Simulation summary

r2SCAN gives BaHo2O4 [Pnma, #62] an effective mass of the hole polaron of 11 mₑ.
r2SCAN+rVV10 and r2SCAN predicts that AgCd2InSe4 [I-42m, #121] has an effective mass of the hole polaron of 0.48 mₑ.
r2SCAN gives YWN3 [Ama2] an effective mass of the hole polaron of 1.8 mₑ.
r2SCAN+rVV10 and r2SCAN gives ordered CaSe0.8S0.2 [Immm, #71] an effective mass of the hole polaron of 0.93 mₑ.
r2SCAN predicts that CuGaTeS [Cc] has an effective mass of the hole polaron of 0.43 mₑ.
r2SCAN+rVV10 and r2SCAN predicts that Ag2InAlSe4 [I-4, #82] has an effective mass of the hole polaron of 0.80 mₑ.
r2SCAN gives ZnCN2 [R-3m, #166] an effective mass of the hole polaron of 2.3 mₑ.
r2SCAN+rVV10 and r2SCAN gives InSbSe [Pm] an effective mass of the hole polaron of 0.88 mₑ.